At the r2SCAN level, Be incorporated on the Ca sublattice in alpha-CaF2 (remark: this charge state isn't settled) shows a Bader charge of the Be atom (defect charge +3) of 1.79 e and a Bader charge of the Be atom (defect charge +1) of 1.79 e.